Calculations on the vacancy-W pair (VO–WHf) in ordered Hf0.5Zr0.5O2 (Pc) (polar orthorhombic phase, alternating Hf/Zr (001) layers, charge state -2, O site coordinated by 2 Zr (2.04–2.16 Å) and 1 Hf (2.13 Å)) with r²SCAN (remark: such values missed their lab check, which had only other elements) yield a Zr 3d EB(defective) − EB(pristine) in the initial-state picture for an atom 2.2 Å from the defect centre of -1.27 eV, a Zr 3d EB(defective) − EB(pristine) in the initial-state picture for an atom 2.5 Å from the defect centre of -0.85 eV, a Hf 4f EB(defective) − EB(pristine) in the initial-state picture for an atom 3.2 Å from the defect centre of -0.33 eV and a Zr 3d EB(defective) − EB(pristine) in the initial-state picture for an atom 4.9 Å from the defect centre of -0.42 eV.

Calculations on the Si-Hf pair (SiZr–HfZr) in baddeleyite (zirconium dioxide) (charge state 0) with r²SCAN (remark: such values missed their lab check, which had only other elements) yield a Zr 3d EB(defective) − EB(pristine) in the initial-state picture for an atom 4.0 Å from the defect centre of 0.14 eV, a Zr 3d EB(defective) − EB(pristine) in the initial-state picture for an atom 4.4 Å from the defect centre of 0.03 eV and a Zr 3d EB(defective) − EB(pristine) in the initial-state picture for an atom 4.6 Å from the defect centre of 0.41 eV.

Calculations on F on O's site next to Y on Zr's site in ZrSiO4 (I41/amd) (charge 0) with r²SCAN (remark: such values missed their lab check, which had only other elements) yield a Zr 3d EB(defective) − EB(pristine) in the initial-state picture for an atom 3.0 Å from the defect centre of 0.22 eV.